First-principles data

BiSnSe2 [R-3m] / r2SCAN+rVV10 / enthalpy of formation -0.28 eV/atom
WBO4 [Amm2] / r2SCAN / enthalpy of formation -2.25 eV/atom
Ni3In2Ga [P-6m2] / r2SCAN / enthalpy of formation -0.27 eV/atom
Bi2CdSe4 [Fd-3m] / r2SCAN / enthalpy of formation -0.49 eV/atom
CsTa3O8 [R-3c] / HSE06 / enthalpy of formation -2.81 eV/atom
Sr5La19Bi3S29 [P1] / r2SCAN / enthalpy of formation -2.35 eV/atom
BaB2N2F2 [P-3] / r2SCAN+rVV10 / enthalpy of formation -2.58 eV/atom
LiMg6InS8 [Fm-3m] / r2SCAN / enthalpy of formation -1.53 eV/atom
TmGaF6 [Fm-3m] / r2SCAN / enthalpy of formation -3.68 eV/atom
W3MoSe8 [P-6m2] / r2SCAN+rVV10 / enthalpy of formation -0.64 eV/atom
Li2NiIn2O5 [C2/c] / r2SCAN / enthalpy of formation -1.77 eV/atom
ThNiSn [P6_3mc] / r2SCAN / enthalpy of formation -0.70 eV/atom